First-principles data

Compound  Symmetry  Case  Functional  Remark  Result
tetragonal intermetallic SrCaNi8Sn4  I422  +2.4% biaxial strain in the (110) plane  PET-OMat-S (machine-learned potential)  -  strain energy 5.957 meV per atom; average in-plane stress (tensile positive) 2.410 GPa
trigonal barium hafnium palladium antimonide BaHfPd2Sb2  P-3m1  -  WC  doubtful: it includes the strain energy of another functional's geometry  formation energy from the elements -0.86 eV atom⁻¹
monoclinic Sc3Te2Se2  C2/m  -  mBEEF  -  average volume per atom 25.9 Å3/atom
trigonal Na2BeGeP2  P3m1  -  PET-OMAD-S (machine-learned potential)  -  VRH shear modulus G 34.92 GPa; Hill-averaged Young's modulus 82.97 GPa; C11 130.2 GPa; C12 24.41 GPa; C13 10.44 GPa; C33 69.98 GPa
cubic intermetallic WCr4Al  F-43m  -  PET-OMat-S (machine-learned potential)  without LO-TO splitting  ω_max(Γ) 417 cm⁻¹
tetragonal intermetallic V2Pt3Zn  P4/mmm  +1.6% biaxial strain in the (110) plane, other dimensions held  rMS-RPBEl  -  N(E) within ~0.2 eV of EF 0.586 states/eV per atom
monoclinic strontium calcium platinum oxide SrCaPt2O6  C2/m  -  DFT-r2SCAN  -  VRH shear modulus G 77.19 GPa; Hill-averaged Young's modulus 200.2 GPa; νH 0.297; longitudinal sound velocity vl (polycrystalline) 5.596 km s⁻¹; polycrystalline transverse sound velocity 3.007 km s⁻¹
monoclinic cadmium bismuth oxide CdBi2O4  C2/m  -  DFT-HSE06  -  calculated lowest direct bandgap 3.028 eV; hole effective mass mh* harmonically averaged over directions 0.910 m_0
orthorhombic intermetallic CoCu3  Cmcm  spins up-down-up-down  HISS  -  calculated bandgap 0.00 eV
Hf3VC3N  Cm  on the lattice of Ti3VC3N  DFT-PBEsol  -  N(E) within ~0.2 eV of EF 0.220 states/eV per atom
hexagonal Mn4NiC2As  P-6m2  +1.6% biaxial strain in the (11-20) plane  DFT-r2SCAN  -  net magnetic moment μ 1.44 μ_B/atom
C4H9N5  C2/c  -0.5% biaxial strain in the (001) plane  B3PW91  -  calculated bandgap 7.29 eV